Simulation summary

r²SCAN+SOC predicts that Pb2CdSnTe4 (space group P4mm) (-0.8% biaxial strain in the (110) plane) has a volume of 32.1 Å³/atom.